Calculations on ZnScRhO4 in Imma with r²SCAN yield a CBM shift per unit temperature at room temperature excluding lattice expansion of -0.20 meV/K, a zero-point renormalization of the conduction band minimum at fixed lattice parameters of -117 meV and a CB edge energy shift ΔEc at room temperature excluding lattice expansion of -147 meV.
Calculations on CaSc2O4 in Pnma with r²SCAN yield a CBM shift per unit temperature at room temperature excluding lattice expansion of -0.13 meV/K, a zero-point renormalization of the conduction band minimum at fixed lattice parameters of -205 meV and a CB edge energy shift ΔEc at room temperature excluding lattice expansion of -219 meV.
Calculations on TcP3 in Pnma with r²SCAN yield a temperature coefficient of the valence band edge at room temperature (fixed lattice) of 0.05 meV/K, a zero-point renormalization of the valence band maximum at fixed lattice parameters of 16 meV and a fixed-lattice ΔE_VBM(300 K) of 25 meV.
With r²SCAN, we obtain for ordered Ga0.75Al0.25N in Pm a CBM shift per unit temperature at room temperature excluding lattice expansion of -0.17 meV/K, a zero-point renormalization of the conduction band minimum at fixed lattice parameters of -103 meV and a CB edge energy shift ΔEc at room temperature excluding lattice expansion of -129 meV.